DFT results

Compound	Symmetry	Case	Theory	Remark	Result
a-Si3N4 surface bearing 4.3 NH2 groups and 4.3 NH groups per nm²	-	reaction MeSH → SMe* + H* (by S-H scission, opening one of the surface's Si-N bonds; MeSH = methanethiol), 1.16 nm² cell	optB88-vdW//r2SCAN+rVV10	r2SCAN+rVV10 missed its lab check on barriers; its edge-sharing tetrahedra may be unusually reactive; one patch of a glass that a learned potential made; the slab has a lower form	ΔE‡ (from the adsorbed state) 0.73 eV; apparent activation energy relative to the separated reactants 0.06 eV
gaseous IrMe	-	name: methyliridium	ωB97X-D3(BJ)	-	Hirshfeld charge on Ir 0.07 e; charge on the methyl ligand from Hirshfeld population analysis -0.07 e; Hirshfeld spin on Ir 1.96; sum of Hirshfeld atomic spin populations over the methyl ligand 0.04
amorphous Al2O3 with 7.2 OH per nm²	-	reaction BuNH2 → C4H10N* + H* (by N-H scission; BuNH2 = butylamine), 1.11 nm² cell	ωB97M-V//r2SCAN+rVV10	r2SCAN+rVV10 missed its lab check on barriers; one patch of a glass that a learned potential made; the slab has a lower form	ΔE‡ (from the adsorbed state) 1.45 eV; apparent activation energy relative to the separated reactants -0.29 eV
In-Ga-Zn oxide (amorphous, 2:1:1 metal atomic ratio)	-	O atom (bonded to 2 In and 1 Ga at 1.93 to 2.07 Å), defect-free, quenched sample 1	r2SCAN with semicore states	such values missed their lab check; a learned potential made the glass	C_Q (e²qQ/h) of ¹⁷O 4.87 MHz
bare C54-phase TiSi2(001)	-	reaction Hf(NMe2)4 → C8H23HfN4* + H* (by C-H scission; Hf(NMe2)4 = tetrakis(dimethylamido)hafnium) at a full inhibitor layer of trimethoxy(propyl)silane (bound by Si(nPr)(OMe)3 → SiC5H13O2* + CH3O*; 1.3 per nm²), 1.57 nm² cell	rev-vdW-DF2//r2SCAN+rVV10	not checked against measurements; an unconfirmed saddle; the slab has a lower form	apparent activation energy relative to the separated reactants 0.27 eV; ΔE‡ (from the adsorbed state) 0.95 eV; inhibitor-induced shift in transition-state energy (inhibited minus uninhibited surface, each at its best site) 2.53 eV
O atom adsorbed on the Si/Ti-terminated (0001) surface of Ti5Si3	-	-	rev-vdW-DF2	the program warned about an electronic state; an adsorbed atom has sunk below the surface	net QTAIM charge on the adsorbate -1.41 e; ΔΦ_ads at an area of 1.44 nm² per adsorbate 0.02 eV; ω_max of the adsorbate (harmonic) 410 1/cm
Sn_Rh defect 2.3 Å beneath the Al/Rh-terminated (110) surface of RhAl	-	-	rev-vdW-DF2	this method missed its lab check on pure metals; metastable, as a structure with a displaced host atom lies over 1 eV lower	substitution energy E_sub (Sn from solid α-Sn, Rh to solid Rh) 3.32 eV; solute segregation energy (zero at the corresponding site 4.3 Å deep, negative where this site is more stable) -1.11 eV
Cu2O(100) with 5.6×10¹⁴ cm⁻² bridging OH (copper native oxide model)	-	reaction O-[C6H11]* + Hf(NMe2)4 → O-Hf(NMe2)3* + [C6H11]NMe2 (Hf(NMe2)4 = tetrakis(dimethylamido)hafnium) at a full inhibitor layer of 3-hexyne (bound by hexyne + H* → C6H11*; 2.8 per nm²), less one molecule per cell,, 1.43 nm² cell	r2SCAN+rVV10	not checked against measurements	final-state energy with products adsorbed, relative to reactants at infinite separation 0.45 eV
Hf3Ni7	P-1	r2SCAN structure, axes a < b < c	LAK + Boltzmann transport with a constant mean free path	the same calculation in r2SCAN missed its lab check	295 K Hall concentration (unsigned, from the mean Hall coefficient) 3.51 ×10²² cm⁻³; μH(295 K) per nm of mean free path 0.806 cm²/(V s)
gas-phase dissociative electron attachment e⁻ + ZnCl(NEtMe) → Zn(NEtMe) + Cl⁻	-	-	B2GP-PLYP-D3(BJ)//ωB97X-D3(BJ)	not checked against measurements	thermochemical onset at 0 K 1.06 eV
the gas-phase dissociation RuO3F → RuO2F + O	-	-	r2SCAN-D4//ωB97X-D3(BJ)	not checked against measurements	bond dissociation energy (BDE) at 0 K 3.86 eV
glassy InGaZnO4	-	Ga atom (bonded to 4 O; 2.91 Å from the defect) at interstitial H (charge -1; as H on metal; nearest metals Zn at 1.7 Å, In at 1.8 Å, Ga at 2.9 Å, Zn at 3.0 Å and In at 3.2 Å)	r2SCAN	such values missed their lab check; a learned potential made the glass; usually not the lowest form at this charge; includes a lasting rearrangement of the glass; the sign means little, as η is near 1	NQCC C_Q for Ga-71 -7.3 MHz; EFG asymmetry parameter η 0.97